Computed values

Calculations on Np2AsPo (R-3m) with GGA-PBE yield a maximum magnetic moment on an individual atom of 4.04 μB, a magnetisation μ0M of 0.42 T, a magnitude of the spin polarization at the Fermi level of 26 % and a min(E_non-FM) − EFM of -6 meV per magnetic atom.
Calculations on LiYb2Cl6 (P-31m) with r2SCAN meta-GGA yield a maximum magnetic moment on an individual atom of 0.49 μB, a magnetisation μ0M of 0.05 T and a magnitude of the spin polarization at the Fermi level of 100 %.
Calculations on TiTaCo4Al2 (P4/mmm) with r2SCAN meta-GGA yield a maximum magnetic moment on an individual atom of 1.02 μB, a magnetisation μ0M of 0.35 T, a magnitude of the spin polarization at the Fermi level of 100 % and a min(E_non-FM) − EFM of 7.7 meV per magnetic atom.
Calculations on K2MnCl5 (P4/mmm) with r2SCAN+U+rVV10 yield a maximum magnetic moment on an individual atom of 3.75 μB, a magnetisation μ0M of 0.00 T and a min(E_non-FM) − EFM of -53 meV per magnetic atom.
With r2SCAN meta-GGA, we obtain for V3Fe4Sn (I4/mmm) a maximum magnetic moment on an individual atom of 2.42 μB, a magnetisation μ0M of 0.50 T and a magnitude of the spin polarization at the Fermi level of 29 %.
With r2SCAN meta-GGA, we obtain for BaGdSb (I4/mmm) a maximum magnetic moment on an individual atom of 7.57 μB, a magnetisation μ0M of 0.87 T, a magnitude of the spin polarization at the Fermi level of 53 % and a min(E_non-FM) − EFM of 11 meV per magnetic atom.
With r2SCAN meta-GGA, we obtain for NaFeIO6 (P312) (remark: the magnetic order is undecided) a maximum magnetic moment on an individual atom of 1.66 μB, a magnetisation μ0M of 0.21 T and a min(E_non-FM) − EFM of 0.0 meV per magnetic atom.
With r2SCAN+U, we obtain for CuCrCl4 (P4/mbm) a maximum magnetic moment on an individual atom of 2.78 μB, a magnetisation μ0M of 0.19 T and a min(E_non-FM) − EFM of 2 meV per magnetic atom.
Calculations on ThMn (P21/m) with r2SCAN meta-GGA yield a maximum magnetic moment on an individual atom of 3.68 μB, a magnetisation μ0M of 0.00 T, a magnitude of the spin polarization at the Fermi level of 0.0 % and a min(E_non-FM) − EFM of -6 meV per magnetic atom.
Calculations on Ni2PtO4 (Cmmm) with r2SCAN+U yield a maximum magnetic moment on an individual atom of 1.69 μB, a magnetisation μ0M of 0.00 T and a min(E_non-FM) − EFM of -84.3 meV per magnetic atom.
With r2SCAN meta-GGA, we obtain for CuMnInSe3 (Cm) a maximum magnetic moment on an individual atom of 4.24 μB, a magnetisation μ0M of 0.00 T and a min(E_non-FM) − EFM of -40 meV per magnetic atom.
With r2SCAN meta-GGA, we obtain for WMn2Co4Ge (P4/mmm) a maximum magnetic moment on an individual atom of 3.46 μB, a magnetisation μ0M of 1.42 T, a magnitude of the spin polarization at the Fermi level of 92 % and a min(E_non-FM) − EFM of 152 meV per magnetic atom.
With r2SCAN meta-GGA, we obtain for Ca3Fe2O5I2 (I4/mmm) a maximum magnetic moment on an individual atom of 3.59 μB, a magnetisation μ0M of 0.00 T and a min(E_non-FM) − EFM of -369 meV per magnetic atom.
Calculations on MnSnO3(OH) (Cc) with r2SCAN+rVV10 yield a maximum magnetic moment on an individual atom of 3.30 μB, a magnetisation μ0M of 0.68 T and a min(E_non-FM) − EFM of 1 meV per magnetic atom.
With r2SCAN+rVV10, we obtain for NbI2 (I4/mmm) a maximum magnetic moment on an individual atom of 0.81 μB, a magnetisation μ0M of 0.09 T, a magnitude of the spin polarization at the Fermi level of 100 % and a min(E_non-FM) − EFM of 0.0 meV per magnetic atom.
With r2SCAN+rVV10, we obtain for KNi3Se6 (P-31m) (remark: the magnetic order is undecided) a maximum magnetic moment on an individual atom of 0.33 μB, a magnetisation μ0M of 0.05 T, a magnitude of the spin polarization at the Fermi level of 97 % and a min(E_non-FM) − EFM of 2 meV per magnetic atom.